Simulation summary

CuTaCl<sub>6</sub> (space group No. 148); DFT (r2SCAN) (remark: without LO-TO splitting); ω<sub>max</sub>(Γ): 374 cm-1
Ba3Co(CN)3 (space group R-3c); hybrid DFT (HSE06); theoretical min. direct gap: 0.38 eV
HfOsBe<sub>2</sub> (space group No. 123); DFT (r2SCAN); magnetization M: 0.0 Bohr magnetons per atom
Zn(NH<sub>3</sub>)I (space group No. 12); HSE06+D3; magnetization M: 0.0 Bohr magnetons per atom
SrHI (space group No. 129), gap: HSE06, wavelength: 532, thickness: 500; DFT (r2SCAN); theoretical Kane parameter E<sub>p</sub> for the transition across the lowest direct bandgap: 0.00 eV
SrPd<sub>2</sub>H<sub>3</sub> (space group No. 71), non-spin-polarized; DFT (r2SCAN); volumetric mass density: 7.10 g/cm3; cohesive energy (E<sub>coh</sub>): 3.29 eV atom⁻¹; density of states at the Fermi energy: 0.113 per eV per atom
Ti<sub>2</sub>AgH<sub>2</sub> (space group No. 139); DFT (PBE); magnetization M: 0.0 Bohr magnetons per atom
Tl<sub>3</sub>TaO<sub>4</sub> (space group No. 173); DD-r2SCANH with spin-orbit coupling; theoretical bandgap energy: 4.0 eV
CuScS2 (space group P21/m); DFT (r2SCAN); E<sub>f</sub>: -1.4 eV atom⁻¹
MoO<sub>3</sub> (space group No. 8); r2SCAN+D4; smallest principal effective mass of holes: 0.89 m0; vertical energy spacing from the valence band edge to the next band below: 0.85 eV; average in-plane m<sub>e</sub>*: 0.57 m0
WOBr<sub>2</sub> (space group No. 12); r2SCAN+rVV10, for the best-conducting or the mean polarisation; threshold energy for interband transitions to give ε″ = 1 (most conductive or averaged polarisation): 3.08 eV; energy of the first plasmon for the polarisation of highest conductivity or averaged over polarisations: 2.45 eV
VMoO<sub>5</sub>(OH) (space group No. 1); an optimally tuned hybrid (PBE-based, with a spin-orbit correction); theoretical difference between the minimum direct gap and the fundamental gap with the optimally tuned hybrid functional: 0.07 eV
TmIr<sub>3</sub>B<sub>2</sub> (space group No. 191); r2SCAN, harmonic; r2SCAN-calculated lowest optical vibrational frequency at Γ (minus sign for imaginary modes): 22 cm-1; max. phonon frequency at q = 0 (r2SCAN, without NAC): 654 cm-1; lowest cell-doubling phonon frequency (r2SCAN, negative if imaginary): 37 cm-1; largest-magnitude imaginary frequency in the r2SCAN phonon spectrum (shown as negative, 0 if none): 0 cm-1; highest frequency in the r²SCAN phonon dispersion: 747 cm-1; r2SCAN phonon frequency averaged over all modes: 235 cm-1
IrSbTe (space group No. 198); DFT (r2SCAN); m<sub>h</sub>* along the heaviest direction: 0.33 m0; vertical energy spacing from the valence band edge to the next band below: 0.64 eV; minimum energy separation to the next conduction band for states near the CBM: 0.27 eV; closest approach in energy of the top valence band to the next lower band around the VBM: 0.36 eV; r2SCAN n-type Fermi surface complexity factor N<sub>v</sub>*K*: 0.90
MgZnO2 (space group R-3m); a calculation of effective masses (r2SCAN on HSE06's structure, without spin-orbit coupling); smallest principal effective mass of holes: 2.00 m0; m<sub>h</sub>* along the heaviest direction: 2.59 m0; vertical energy spacing from the valence band edge to the next band below: 0.00 eV; minimum energy separation to the next conduction band for states near the CBM: 3.93 eV; closest approach in energy of the top valence band to the next lower band around the VBM: 0.00 eV
Bi<sub>2</sub>SCl (space group No. 166), temperature: 300, doping: 20; DFT (r2SCAN); theoretical signed energy gap E<sub>g</sub> including SOC (negative for overlapping bands): -0.02 eV
Ca<sub>3</sub>Ga<sub>2</sub>P<sub>4</sub> (space group No. 15); DFT (r2SCAN); mean atomic volume: 22 Å3/atom
AlTiO3I (space group R-3); DFT (r2SCAN); theoretical min. direct gap: 1.26 eV
ZrTi<sub>2</sub>O<sub>6</sub> (space group No. 122); DFT (r2SCAN); mean atomic volume: 11 Å3/atom
TaOI<sub>3</sub> (space group No. 12); r2SCAN+rVV10; volumetric mass density: 6.18 g/cm3; energy relative to the most stable decomposition products: 7 meV per atom; cohesive energy (E<sub>coh</sub>): 4.37 eV atom⁻¹
SrHBr (space group No. 129); DFT (r2SCAN); volumetric mass density: 4.28 g/cm3; energy relative to the most stable decomposition products: -46 meV per atom; cohesive energy (E<sub>coh</sub>): 3.43 eV atom⁻¹ [observed: density 4.22 g/cm³ (PbClF type, 298 K)]
TlAgSb<sub>2</sub>Te<sub>4</sub> (space group No. 12); DFT (r2SCAN); E<sub>f</sub>: -0.2 eV atom⁻¹
TaSe<sub>2</sub>Br<sub>2</sub> (space group No. 12); hybrid DFT (HSE06); theoretical bandgap energy: 1.4 eV
RbNaMg<sub>2</sub>F<sub>6</sub> (space group No. 107); DFT (r2SCAN); theoretical min. direct gap: 7.43 eV
K3ReNCl5 (space group P1); rev-vdW-DF2; E<sub>f</sub>: -1.4 eV atom⁻¹
SrMg<sub>2</sub>In (space group No. 63); DFT (r2SCAN); magnetization M: 0.0 Bohr magnetons per atom
Cs<sub>2</sub>TeS<sub>2</sub> (space group No. 44); r2SCAN+rVV10; magnetization M: 0.0 Bohr magnetons per atom
Rb2PtP2 (space group Cmcm), element: Rb; r2SCAN+rVV10, harmonic; r2SCAN-calculated lowest optical vibrational frequency at Γ (minus sign for imaginary modes): 40 cm-1; max. phonon frequency at q = 0 (r2SCAN, without NAC): 505 cm-1; lowest cell-doubling phonon frequency (r2SCAN, negative if imaginary): 29 cm-1; largest-magnitude imaginary frequency in the r2SCAN phonon spectrum (shown as negative, 0 if none): 0 cm-1; highest frequency in the r²SCAN phonon dispersion: 506 cm-1; r2SCAN phonon frequency averaged over all modes: 149 cm-1
KCuTe<sub>2</sub> (space group No. 127); r2SCAN+rVV10; ε(0): 15
TaI<sub>3</sub>F<sub>6</sub> (space group No. 1); r2SCAN+D4; mean atomic volume: 25 Å3/atom
LiNiSb (space group No. 216); phonons alone in r2SCAN, at 300 K; electron λ<sub>mfp</sub> (300 K, r2SCAN): 9.7 nm
Ge<sub>2</sub>TeI<sub>2</sub> (space group No. 164); r2SCAN, of the electrons alone; refractive index: 3.689; n<sub>max</sub> − n<sub>min</sub>: 1.271